| compound | symmetry | case | theory | remark | result |
|---|---|---|---|---|---|
| YAG (Y₃Al₅O₁₂) | Ia3̄d | chlorine interstitial | r2SCAN meta-GGA | this charge state isn't settled | Bader charge of the Cl atom in charge state +3 0.03 e; Bader charge of the Cl atom in charge state +1 0.05 e |
| initially clean amorphous InGaZnO₄ with 6.0 O atoms per nm² each replaced by 2 F | - | removal of one surface atom as ZnF2(g), A = 1.16 nm² per surface cell | rev-vdW-DF2//r2SCAN+rVV10 | not checked against measurements; an upper bound; one patch of a glass that a learned potential made | minimum removal energy over the sites sampled, any ligands coming from the surface 2.93 eV |
| the gas-phase reaction SnMe(NMe2)3 + HF → SnMeF(NMe2)2 + HNMe2 | - | - | transition-state theory on r2SCAN-D4//PBE0-D3(BJ) | not checked against measurements; the reactants first form a complex; the barrier from the reactants' complex may be much higher; at the collision or kT/h limit | log10(k′/s⁻¹), with k′ the pseudo-first-order rate constant at 100 Pa co-reactant and 400 °C 6.9 |
| TiN(111) with a complete O monolayer at the would-be N positions and 1/3 ML of H bound to O | - | reacted N2O (split into N2 (with no bond to the surface) and O (on Ti)), surface concentration Γ = 1.08 nm⁻² | r2SCAN on r2SCAN+rVV10 geometries | an idealized termination; other products may be lower | work function with the adsorbate present 4.41 eV |
| β-Ga₂O₃ | C2/m | manganese dopant on a gallium site, charge 0, spin 2, on the Ga site with 6 O at a mean 2.00 Å, about C1 symmetry, nucleus: Ga with 6 O at 1.90 to 2.13 Å, 3.06 Å from the atom with the most spin | HSE06 hybrid DFT | the isotropic part lacks core polarization | smallest-magnitude principal value of the ⁶⁹Ga hyperfine tensor 7.62 MHz; middle principal value of A(⁶⁹Ga) by magnitude 8.01 MHz; ⁶⁹Ga A-tensor eigenvalue of largest magnitude 9.88 MHz |
| otherwise Br-covered Si(001)-2×1 | - | reaction GeH4(g) → GeH3* + H* (dissociative adsorption) at the two atoms of one dimer (bare Si and bare Si), 2.36 nm² cell | r2SCAN+rVV10 | - | transition-state interatomic distance of the Ge–Si bond made in the reaction 3.02 angstrom; transition-state interatomic distance of the H–Si bond made in the reaction 1.57 angstrom; d(Ge–H) at the TS (bond cleaved) 1.88 angstrom; lower bound on the magnitude of the imaginary frequency at the transition state 199 cm^-1 |
| CaAg | Cmcm | (100) top surface, current in that plane and perpendicular to [001], single crystal with fully diffuse surfaces | r2SCAN + a Boltzmann size-effect model | not checked against measurements; its bulk resistivity comes from a calculation that missed its lab check | 295 K resistivity of a square nanowire, 5 nm × 5 nm cross-section 48.8 μΩ cm; 295 K resistivity of a square nanowire, 10 nm × 10 nm cross-section 31.4 μΩ cm; 295 K resistivity of a square nanowire, 20 nm × 20 nm cross-section 22.2 μΩ cm |
| reaction Ir(EtCp)(cod)(g) + 30 H2O(g) → Ir(s) + 15 CO2(g) + 81/2 H2(g) | - | cod: 1,5-cyclooctadiene | ωB97M-V with measured sublimation enthalpies | this method missed its lab check | heat of reaction at 298 K (ΔH) 13.40 eV |